Simulation summary

Calculations on a nanosheet of CrPS$_{3}$Te with r²SCAN yield an E$_{vac}$ − E$_{VBM}$ of 6.0 eV.
Calculations on ordered Cs$_{0.5}$Rb$_{0.5}$LaO$_{2}$(11$\bar{2}$0) [P$\bar{6}$m2] (d$_{slab}$ = 9.3 Å) with r2SCAN+D4 yield an E$_{vac}$ − E$_{VBM}$ of 2.7 eV.
With HSE06+D3, we obtain for a nanosheet of In$_{2}$S$_{3}$ [Cmc2$_{1}$] (1 monolayer) an E$_{vac}$ − E$_{VBM}$ of 7.4 eV.
With TASK, we obtain for a sheet of MgCdI4 [P2/m] (2 layers) an E$_{vac}$ − E$_{VBM}$ of 6.8 eV.